Computed values

Hf3TiSe8 (space group P1) by HSE → energy of mixing from HfSe2 and TiSe2 in the Pca21 structure 9.413 meV/atom